We ran DFT-HSE06 on antisite zinc on the sulfur sublattice in Y2ZnS4 (No. 62) (crystallographic site 8d, x/a = 0.17, y/b = 0.52, z/c = 0.25) (remark: further charges may be stable) and found that its transition level above valence band (+4/+2) is 1.31 eV, its transition level below conduction band (+4/+2) is 2.08 eV, its transition level above valence band (+2/0) is 2.52 eV, its transition level below conduction band (+2/0) is 0.86 eV, its transition level above valence band (0/-1) is 3.25 eV and its transition level below conduction band (0/-1) is 0.14 eV.

When a vacant sulfur site in Bi4SeS5 (No. 12) (atomic position 4i: 0.33, 0, 0.65) is calculated with r²SCAN+rVV10 with HSE06 band edges (remark: further charges may be stable), the transition level above valence band (+2/+1) is 0.98 eV, the transition level below conduction band (+2/+1) is 0.00 eV, the transition level above valence band (+1/0) is 0.99 eV and the transition level below conduction band (+1/0) is 0.00 eV.

When the (10-11) surface of Hf4C3N (No. 166) (terminated by half a layer of N, with Hf beneath) is calculated with DFT-r2SCAN, the outer atoms move out from slab middle (N) is -0.33 Å.

When interstitial Ge in Hf3GeO8 (P-43m) is calculated with r²SCAN with HSE06 band edges, the unpaired electrons (charge +4) is 0.00, the unpaired electrons (charge +2) is 0.00, the unpaired electrons (charge 0) is 0.00, the unpaired electrons (charge -1) is 1 and the unpaired electrons (charge -2) is 0.00.

When the (100) surface of Y5Ge4 (Cmce) (ending in Ge over 2 Y) is calculated with DFT-r2SCAN, the work function is 4.58 eV.

We ran DFT-HSE06 on the (01-15) surface of Ba2CoB6O12 (No. 148) (O-terminated, with O and O beneath, from the bulk band edges) and found that its electron affinity is 1.22 eV.

We ran DFT-HSE06 on a vacant barium site in Ba2Zr7O16 (No. 148) and found that its transition level above valence band (+1/0) is 1.42 eV, its transition level below conduction band (+1/0) is 4.00 eV, its transition level above valence band (0/-2) is 1.53 eV and its transition level below conduction band (0/-2) is 3.90 eV.

When magnesium substituting for indium in In3GaP4 (No. 215) is calculated with DFT-HSE06, the transition level above valence band (0/-1) is 0.05 eV and the transition level below conduction band (0/-1) is 1.52 eV.

When Zr on Sr's site in cubic SrTiO3 (Pm-3m) (in the growth that favours it most) is calculated with r²SCAN with HSE06 band edges (remark: further charges may be stable; The perfect crystal gains by a distortion that a defect or a carrier set off in another calculation, so it is probably unstable at 0 K, and these numbers are for the undistorted form), the formation energy with Fermi level at valence band top (charge +2) is -5.36 eV, the formation energy with Fermi level at valence band top (charge +1) is -2.03 eV and the formation energy with Fermi level at valence band top (charge 0) is 1.31 eV.

We ran r²SCAN with HSE06 band edges on an oxygen interstitial in scheelite-type lutetium orthovanadate (No. 88) and found that its zero phonon line (hole capture at charge -2) is 2.59 eV, its relaxation energy (hole capture at charge -2) is 1.17 eV, its mean phonon energy (hole capture at charge -2) is 38 meV, its lower bound on the Huang Rhys factor (hole capture at charge -2) is 30.7, its classical barrier to nonradiative capture (hole capture at charge -2) is 0.44 eV and its emission peak if radiative (hole capture at charge -2) is 1.43 eV.

We ran DFT-HSE06 on the (101) surface of CuAlSeS (No. 24) (S-terminated, with Al beneath, from the bulk band edges) and found that its electron affinity is 3.78 eV.

We ran r²SCAN with HSE06 band edges on a vacant rubidium site in RbTmP4O12 (No. 14) (remark: further charges may be stable) and found that its zero phonon line (electron capture at charge 0) is 5.85 eV, its relaxation energy (electron capture at charge 0) is 1.52 eV, its mean phonon energy (electron capture at charge 0) is 88 meV, its lower bound on the Huang Rhys factor (electron capture at charge 0) is 17.3, its classical barrier to nonradiative capture (electron capture at charge 0) is 3.09 eV and its emission peak if radiative (electron capture at charge 0) is 4.33 eV.

When Nb2PdSe2S4 (No. 12) is calculated with r²SCAN+rVV10, the volume is 20.3 Å³/atom.

When the (100) surface of Sr2ZnO3 (No. 62) (O-terminated, with Sr beneath, from the bulk band edges) is calculated with DFT-r2SCAN, the ionization potential is 4.97 eV.

We ran r²SCAN+rVV10 on the (20-1) surface of Ge2AsS2 (No. 12) (S-terminated, with As beneath) and found that its tensile surface stress averaged over directions is 0.8 N/m.

When a neutral Se vacancy in CdZnSe2 (P-4m2) (Se-rich) is calculated with r²SCAN+rVV10, the unrelaxed formation energy is 4.17 eV and the change of net moment is 0.0 μB.

We ran r²SCAN with HSE06 band edges on nitrogen substituting for oxygen in Mg3V2O8 (magnesium orthovanadate) (No. 166) (18h site at (0.15, 0.85, 0.58)) and found that its emission width at 300 K (electron capture at charge 0) is 0.65 eV.

When the (20-1) surface of Sr2Cu2S3 (No. 12) (Cu-terminated, with S beneath, from the bulk band edges) is calculated with DFT-r2SCAN, the ionization potential is 4.33 eV.

We ran DFT-HSE06 on Li on Ta's site in LiTaO3 (Pnma) and found that its transition level above valence band (0/-1) is 1.49 eV, its transition level below conduction band (0/-1) is 2.75 eV, its transition level above valence band (-1/-4) is 1.70 eV and its transition level below conduction band (-1/-4) is 2.54 eV.

We ran DFT-r2SCAN on the (001) surface of Pt2CuAl (No. 123) (terminated by half a layer of Pt, with CuAl beneath) and found that its tensile surface stress averaged over directions is 1.8 N/m.

When a substitutionally disordered alloy of LaPd2Ga1.5Sb0.5 (No. 129) is calculated with DFT-r2SCAN, the formation energy is -0.91 eV/atom.

When phosphorus substituting for sulfur in HfS2 (hafnium disulfide) (No. 166) (6c site (0, 0, 0.38), most favorable growth conditions for this defect) is calculated with r²SCAN+rVV10 with HSE06 band edges, the formation energy with Fermi level at valence band top (charge +2) is 0.63 eV, the formation energy with Fermi level at valence band top (charge +1) is 1.47 eV, the formation energy with Fermi level at valence band top (charge 0) is 1.94 eV and the formation energy with Fermi level at valence band top (charge -1) is 2.59 eV.

We ran r²SCAN with HSE06 band edges on sulfur substituting for fluorine in matlockite-type strontium chlorofluoride (No. 129) and found that its unpaired electrons (charge +3) is 0.00, its unpaired electrons (charge +2) is 1, its unpaired electrons (charge +1) is 0.00, its unpaired electrons (charge 0) is 1 and its unpaired electrons (charge -1) is 0.00.

When a vacant oxygen site in Sr2Zr3O8 (No. 12) (atomic position 4i: 0.4, 0, 0.55) is calculated with r²SCAN with HSE06 band edges (remark: further charges may be stable), the unpaired electrons (charge +2) is 0.00, the unpaired electrons (charge +1) is 1 and the unpaired electrons (charge 0) is 0.00.

When carbon substituting for oxygen in calcium-ferrite-type CaCo2O4 (4c site (0.3, 0.25, 0.85), most favorable growth conditions for this defect) is calculated with r²SCAN with HSE06 band edges (remark: further charges may be stable), the formation energy with Fermi level at valence band top (charge 0) is 5.93 eV and the formation energy with Fermi level at valence band top (charge -1) is 8.56 eV.

When zirconium substituting for scandium in SrCuScS3 (No. 63) (growth conditions most conducive to defect formation) is calculated with r²SCAN with HSE06 band edges (remark: further charges may be stable), the formation energy with Fermi level in mid gap is -0.14 eV.

We ran r²SCAN+rVV10 on Li2SnGeCl6 (R3) and found that its volume is 24.3 Å³/atom.

When CuSbSe3 (No. 36) is calculated with r²SCAN+rVV10, the layer thickness between outermost nuclei is 6.96 Å, the layer spacing in the crystal is 9.50 Å and the shortest contact between layers is 3.44 Å.

We ran DFT-r2SCAN on the complex formed by tin substituting for indium and a vacant gallium site in InGaZnO4 (IGZO) (No. 10) (ordered alloy structure) (remark: the host may rearrange around Sn_In–v_Ga(+1); the host may rearrange around v_Ga(0); v_Ga can rearrange into a lower defect) and found that its binding energy (positive if they attract) (Sn_In(+1) + v_Ga(0) → Sn_In–v_Ga(+1)) is 0.19 eV.

We ran DFT-r2SCAN on the (10-11) surface of Ti3Ni4 (No. 148) (terminated by half a layer of Ni, with Ni and Ti beneath) and found that its work function is 3.92 eV.

When a substitutionally disordered alloy of Nb2.25Mo0.75B2 (No. 127) is calculated with DFT-r2SCAN, the mixing energy is -21.6 meV/atom, the interaction parameter is -0.192 eV per shared site, the density is 8.15 g/cm³ and the volume above Vegard's law is -0.1 %.

We ran DFT-HSE06 on PdSb2S4 (P21/c) and found that its calculated layer band gap is 2.50 eV.